{"formula": "crystal-to-vapor transition 1/4 Nb4F20 → NbF5", "case": "molecular crystal, space group C2/m, Z = 1 in the primitive cell", "xc": "rev-vdW-DF2", "remark": "this method missed its lab check on differences between like compounds", "change in zero-point energy on sublimation [kJ/mol]": -2.9}
{"formula": "solid Bi(Me)3", "case": "molecular crystal, space group P-1, 2 formula units per primitive cell", "xc": "rev-vdW-DF2", "remark": "this method missed its lab check on differences between like compounds", "change in zero-point energy on sublimation [kJ/mol]": -1.7}
{"formula": "sublimation Cu2(C10H17N2)2(s) → Cu2(C10H17N2)2(g) (C10H17N2 has SMILES CC1(C)CC2CC(C)(C)[N-]C2=N1)", "case": "molecular crystal, space group 61 (Pbca), unit cell of 4 formula units", "xc": "rev-vdW-DF2", "remark": "this method missed its lab check on differences between like compounds", "change in zero-point energy on sublimation [kJ/mol]": -1.0}
{"formula": "the sublimation 2 BeCl2(s) → Be2Cl4(g)", "case": "chain structure, space group Ibam, 2 formula units per primitive cell", "xc": "rev-vdW-DF2", "remark": "this method missed its lab check on differences between like compounds", "change in zero-point energy on sublimation [kJ/mol]": -3.4}